clean (100) surface of tungsten, one impact of a neutral 25 eV He atom, normally incident, aimed 0.70 Å from a top-layer W atom and 1.57 Å from one 1.5 Å deep, substrate temperature 0 K, depths relative to the highest substrate atom, negative above it by r2SCAN molecular dynamics (remark: one trajectory, not a mean) => gain in potential energy (at 0.4 fs) 0.03 eV, gain in potential energy (at 2.2 fs) 0.10 eV, gain in potential energy (at 4.1 fs) 0.26 eV, gain in potential energy (at 6 fs) 1.29 eV, gain in potential energy (at 8.1 fs) 12.71 eV, gain in potential energy (at 8.6 fs) 15.08 eV
amorphous In-Ga mixed oxide with a molar In-to-Ga ratio of 3:1, O atom (bonded to 1 In and 2 Ga at 1.84 to 2.22 Å), defect-free, melt-quenched sample 4 by LAK on r2SCAN geometries (remark: such values missed their lab check; a learned potential made the glass) => quadrupole coupling C_Q of ¹⁷O 5.17 MHz
one Cu atom on a substrate-free 1T-HfSe₂ single layer with an isolated Se vacancy in the upper atomic plane of Se by HSE06+rVV10 on r2SCAN+rVV10 geometries (remark: the same calculation in r2SCAN+rVV10 missed its lab check) => binding energy (at its deepest site, against the free atom, positive if bound) 3.32 eV, energy relative to the free atom (at the transition state for passing through) -2.17 eV, energy relative to an adatom on the pristine sheet (at its deepest site) -0.89 eV, energy relative to an adatom on the pristine sheet (at the transition state for passing through) 0.26 eV
Y,Ge-codoped t-HfO₂ (P42/nmc) with 12.5% Y and 6.25% Ge on the cation sublattice and 3.12% of O sites vacant for charge compensation, unstressed, disorder represented by a single Hf₂₆Y₄Ge₂O₆₂ quasirandom cell by r2SCAN+rVV10 (remark: the tetragonal cell is distorted, and is tetragonal only on average) => effective coordination number of O 3.2, mean bond length of O 2.113 Å
thermal ALD of IrAl on Al/Ir-terminated IrAl(110) from Ir(CH2CHCH2)(CO)3, then AlCl3, then H2, doses: 10 Pa for 2 s then 100 Pa for 10 s then 100 Pa for 10 s, with 5 s purges by a mean-field microkinetic model on rev-vdW-DF2 (worse than guessing on published processes) (remark: this model missed its lab check; growth from the precursor alone may be false; the model has no sink for the precursor's carbon, so any that stays limits growth; no growth of IrAl, with solid Al2O3 favoured; that may be false, as this functional puts deposition too far uphill; not yet steady) => net Al growth per cycle (100 °C) -0.0061 atoms/nm², net Ir growth per cycle (100 °C) 0.020 atoms/nm²
Sr-Sn co-doped wurtzite AlN with 12.5% Sr and 12.5% Sn on the cation sites, unstressed, disorder represented by a single Al₃₆Sr₆Sn₆N₄₈ quasirandom cell by HSE (remark: the same calculation in r2SCAN+rVV10 missed its lab check) => optical permittivity perpendicular to c 4.70, optical permittivity along c 4.81
gas-phase ion-pair formation e⁻ + Ta(O)H(OiPr)2 → TaH(OiPr)2⁺ + O⁻ + e⁻ by ωB97M-V//ωB97X-D3(BJ) (remark: not checked against measurements) => thermochemical threshold energy at 0 K 12.78 eV
SnI + O⁺ + 2e⁻ channel in the electron ionization of gas-phase SnOI by PBE0-D3(BJ)//ωB97X-D3(BJ) (remark: not checked against measurements) => thermochemical threshold energy at 0 K 17.15 eV
2×1-reconstructed Si(100) slab with both atoms of every dimer singly H-terminated, Br atom (in Br3Hf; bonded to Hf; one of 3 alike) of the adsorbed product of the step Si-H* + HfBr4 → Si-HfBr3* + HBr, areal coverage of 0.85 per square nanometer by PBEsol ΔSCF on r2SCAN+rVV10 geometries (remark: not checked against measurements; the product may have lower forms) => core-level Br 3d5/2 binding-energy shift (relative to Br bonded to Hf in gaseous HfBr4) -1.55 eV
Ga₂O₃ (amorphous), O atom (neighbours Ga at 1.86 Å (which has 5 O), Ga at 1.90 Å (5 O), Ga at 1.91 Å (4 O)), pristine, quenched model 1, 1 eV broadening, energies calibrated against the measured ZnO peak by r2SCAN with half a core hole (remark: not checked against measurements; a learned potential made the glass) => peak cross-section of the O K-edge absorption (1st of 3 peaks) 1.38 Mb, peak cross-section of the O K-edge absorption (2nd of 3 peaks) 0.87 Mb, peak cross-section of the O K-edge absorption (3rd of 3 peaks) 1.06 Mb
Ta vacancy on the Si/Ta-terminated (112̄0) surface of C40 TaSi₂, unreconstructed surface, lowest-energy termination by r²SCAN (remark: not checked against measurements; a lower form of the defect may exist; this ideal face wouldn't be stable in equilibrium) => effective formation energy (against the bulk, stoichiometric crystal at 300 °C) 0.08 eV
amorphous Al₂O₃ with 7.2 OH/nm², reaction O-H* + WCl5 → O-WCl4* + HCl at a full inhibitor layer of (dimethylamino)trimethylsilane (bound by SiMe3(NMe2) + H* → SiC3H9* + C2H7N; 2.7 per nm²), surface cell area 1.11 nm², p = 10 Pa by transition-state theory on r2SCAN+rVV10 (remark: not checked against measurements; from a constrained structure, not a true saddle; one patch of a glass that a learned potential made; the slab has a lower form; with estimated vibrations) => Arrhenius activation energy of the reaction from the adsorbed state (400 °C) 1.40 eV, log10 of the prefactor of the reaction from the adsorbed state in s⁻¹ (400 °C) 12.4, log10 of the rate constant of the reaction from the adsorbed state in s⁻¹ (400 °C) 2.0, log10 of the reverse rate constant in s⁻¹ (400 °C) 8.1, log10 of the reaction probability per collision (400 °C) -10.7
trivalent Si (bonded to one Ge, one O and one Si) with added H near the interface of the HfO₂/SiO₂ gate dielectric with strained Si₀.₇₅Ge₀.₂₅(001) lattice-matched to Si, 0.6 Å inside Si₀.₇₅Ge₀.₂₅ from interface 1, the top Si₀.₇₅Ge₀.₂₅ (001) surface capped by SiO₂ by HSE (remark: one site in one model; shallow levels aren't counted; a lower structure may be missing) => stable charge across the gap of Si0.75Ge0.25 0.00 e
Ru atom inserted into amorphous Ta₄N₅, inserted into the largest voids, then relaxed, average over sites by RPBE on r2SCAN geometries (remark: not checked against measurements; a learned potential made the glass; the glass settled further at some sites) => solution energy (against bulk Ru) 1.11 eV
Ru(C₂H₅)* + H* → Ru* + C₂H₆* on Ru(0001) by RPBE//rev-vdW-DF2 (remark: only an estimate, as no saddle converged) => activation barrier from the separately adsorbed reactants 0.75 eV
gas-phase reaction of Pt(CH₃)₂ with SiH₂Cl₂ giving the oxidative-addition product Pt(SiH₂Cl)(CH₃)₂Cl by ωB97X-D3(BJ) => transition-state entropy at 298 K and 1 bar (relative to the separated reactants, singlet path, step 2 of 2) -173.5 J/(mol K), zero-point contribution to the transition-state enthalpy (relative to the separated reactants, singlet path, step 2 of 2) 5.2 kJ/mol
wurtzite GaN with Li on 12.5% of the cation sites and Nb on 12.5% of the cation sites, stress-free, one quasi-random Ga36Li6Nb6N48 cell, single domain by r2SCAN+rVV10 (remark: not checked against measurements; the gap is narrow, which makes responses unsure; functionals disagree widely) => piezoelectric constant e33 -0.10 C/m²
oxygen vacancy (V_O) in the vicinity of the Al₂O₃/Al₀.₂₅Ga₀.₇₅N(0001) interface, Ga-face (0001) Al₀.₂₅Ga₀.₇₅N/a-Al₂O₃ interface 1, site 3.0 Å into the Al₂O₃, bonded to 4 Al, EF = E_VBM of Al₀.₂₅Ga₀.₇₅N, μ from O₂ molecules by HSE (remark: one site in one model; a lower structure may be missing; not checked against measurements) => formation energy (charge +2) 0.05 eV
the reaction CH3CH* → CH3* + CH* on Si-terminated Mo3Si(110) by harmonic transition-state theory on r2SCAN+rVV10//rev-vdW-DF2 (remark: the same calculation in rev-vdW-DF2 missed its lab check on barriers) => log10 of the forward rate constant in s⁻¹ (200 °C) -1.6, log10 of the forward rate constant in s⁻¹ (300 °C) 0.9, log10 of the forward rate constant in s⁻¹ (400 °C) 2.7, log10 of the backward rate constant in s⁻¹ (300 °C, per site at unit coverages) -0.9
gaseous Cu(NMe2)2⁺, singlet, cation of: bis(dimethylamido)copper by ωB97M-V//ωB97X-D3(BJ) (remark: a ground state's spin is unsure; spin-contaminated) => electronic energy of the triplet relative to the singlet 0.05 eV
amorphous In-Ga-Zn-O (In:Ga:Zn = 1:3:2), O atom (bonded to 1 In and 2 Ga; 2.82 Å from the defect) at interstitial H (charge -1; as H on metal; nearest metals Zn at 1.8 Å, In at 1.9 Å, Ga at 2.7 Å, In at 3.2 Å and Ga at 3.2 Å) by LAK on r2SCAN geometries (remark: such values missed their lab check; a learned potential made the glass; usually not the lowest form at this charge) => quadrupole coupling C_Q of ¹⁷O -4.92 MHz
Na adatom defect in free-standing monolayer phosphorene by dielectric-dependent range-separated hybrid r2SCAN (remark: depends on the cell's size; such values missed their lab check) => transition level above valence band (+1/0) 1.27 eV, transition level below conduction band (+1/0) 0.88 eV, transition level relative to the vacuum level (+1/0) -4.49 eV, transition level above valence band (0/-1) 2.00 eV, transition level below conduction band (0/-1) 0.15 eV, transition level relative to the vacuum level (0/-1) -3.76 eV
gaseous Hf(OMe)4(NHMe2), name: (dimethylamine)tetramethoxohafnium by binary-encounter-Bethe (BEB) theory on Hartree-Fock orbitals with an ωB97M-V threshold (remark: not checked against measurements; Hartree-Fock's electronic state may differ from DFT's) => electron-impact ionization rate coefficient (Maxwellian electrons, kT = 2 eV) 6.3e-16 m³/s, electron-impact ionization rate coefficient (Maxwellian electrons, kT = 3 eV) 5e-15 m³/s, electron-impact ionization rate coefficient (Maxwellian electrons, kT = 5 eV) 3.4e-14 m³/s, electron-impact ionization rate coefficient (Maxwellian electrons, kT = 10 eV) 1.9e-13 m³/s
orthorhombic HfSi (No. 62), paired Hf and Si vacancies by r2SCAN + transition-state theory with r2SCAN vibrations (remark: this method missed its lab check on diffusion in compounds; a lower path may exist) => log10 of the defect's own diffusion coefficient in cm²/s at 300 °C (along c) -21.2
anatase phase of TiO₂, (001) film clamped to the lattice of CaRuO3, space group I41/amd, the ideal anatase cell's axes a ≤ b by DFT-LDA (remark: the same calculation in PBEsol on the r2SCAN+rVV10 structure missed its lab check) => optical permittivity along a 6.92, optical permittivity along b 6.92, optical permittivity along c 6.34
2H-WSe₂ (No. 194), vacant selenium site adjacent to a substitutional oxygen impurity at the selenium site, 2H polytype, at the measured lattice, charge 0, atom: Se with 3 W at 2.52 to 2.56 Å and 1 O at 3.21 Å, 3.2 Å from the defect by r2SCAN ΔSCF (remark: such values missed their lab check, which had only other elements) => core-level Se 3d binding-energy shift (relative to the perfect crystal) 0.05 eV, initial-state part of the Se 3d shift (relative to the perfect crystal) 0.08 eV, final-state (screening) part of the Se 3d shift (relative to the perfect crystal) -0.03 eV
gaseous BCl2(NMe3), name: dichloro(trimethylamine)boron by ωB97M-V//ωB97X-D3(BJ) => B 2s share of the extra electron's orbital in the fragmented anion 43 %, B 2p share of the extra electron's orbital in the fragmented anion 27 %, Cl 3p share of the extra electron's orbital in the fragmented anion 20 %, share of the extra electron's orbital in the fragmented anion that lies outside the free atoms' occupied shells 10 %, root-mean-square radius of the extra electron's orbital in the fragmented anion 1.8 Å
clean monoclinic HfO₂(1̄11) surface, C atom (in C4H10N; bonded to 3 H and C; one of 3 alike) of reacted SiH2(NHtBu)2 (split into C4H12NSi (on Hf and O) and C4H10N (on Hf)), areal coverage of 0.76 per square nanometer by PBEsol ΔSCF on r2SCAN+rVV10 geometries (remark: its lab check passed, but had no case like this; other products may be lower) => core-level C 1s binding energy (from the vacuum level of the adsorbate-free surface, calibrated to one measured line) 289.96 eV
Ta(CH3NCH2) adsorbed on Al-terminated Al3Ta(110) by rev-vdW-DF2 => Ta-N bond length within the adsorbate 2.17 Å, longest C-N bond length within the adsorbate 1.47 Å
isolated neutral Be–Kr diatomic system, state: lowest found, energy reference: free atoms by scalar-relativistic ωB97M-V (remark: not checked against measurements) => interaction energy (1.4 Å apart) 9.135 eV, interaction energy (1.5 Å apart) 6.482 eV, interaction energy (1.6 Å apart) 4.723 eV, interaction energy (1.8 Å apart) 2.725 eV, interaction energy (2 Å apart) 1.707 eV, interaction energy (2.2 Å apart) 1.100 eV
activated complex through which H₂ oxidatively adds to IrH(CO)₃ in the gas phase to yield IrH₃(CO)₃, along the singlet reaction coordinate by ωB97X-D3(BJ) => H-H distance (breaking bond) 0.77 Å, H-H Mayer bond order (breaking bond) 0.92, Ir-H distance (shorter forming bond) 2.35 Å, Ir-H Mayer bond order (shorter forming bond) 0.08, Ir-H distance (longer forming bond) 2.84 Å, Ir-H Mayer bond order (longer forming bond) 0.05
monoclinic ordered Hf₀.₅Zr₀.₅O₂ (No. 7), vacant zirconium site adjacent to a substitutional tungsten impurity at the hafnium site, polar o-phase, (001) planes stacked Hf/Zr/Hf/Zr, q = -2 by r²SCAN (remark: such values missed their lab check) => initial-state O 1s binding-energy shift from the perfect crystal (one atom 3.9 Å from the defect's centre) -0.45 eV, initial-state O 1s binding-energy shift from the perfect crystal (one atom 4.1 Å from the defect's centre) -0.91 eV